crystal & space group & system & expt. & functional & remark & result \\
\hline
wolframite-type scandium tantalate & - & (010)-oriented surface, 17.0 Å thin film & - & r²SCAN+D3(BJ) & - & specific surface energy 1.25 J/m^2 \\
Au$_6$Ag & C2/m & - & - & PET-OMAD-S (machine-learned potential) & - & K$_0$ 150 GPa \\
TiSi$_2$O$_6$ & C2 & - & - & rigid-ion Morse (force field) & - & V/N 14.4 Å3/atom \\
wurtzite CdSe & P63mc & (10-10) surface, 3.7 Å film & CdSe (P63mc): electron affinity 4.95 eV (approximate value) & DFT-PBEsol & - & electron affinity (EA) 3.87 eV \\
HfZr2S5Se & P3m1 & Br substituting for Se, 1 in 4 & - & hybrid DFT (HSE06) & doubtful & total spin magnetic moment of the cell 0.500 μ_B; largest local spin magnetic moment μ$_{spin}$ 0.077 μ_B \\
Y$_3$ScPt$_4$Bi$_4$ & P$\bar{4}$3m & - & - & DFT (r2SCAN) & - & polycrystalline transverse sound velocity 2.072 km s⁻¹; Θ$_D$ (elastic) 237.1 K \\
Cd6Te3S2Se & Cm & - & - & PET-OMat-S (machine-learned potential) & - & formation energy -0.53 eV per atom \\
Ge$_2$SeTe & Cm & (010)-oriented surface, 8.1 Å thin film & - & HSE06@PBE & - & theoretical band gap E$_g$ 1.22 eV \\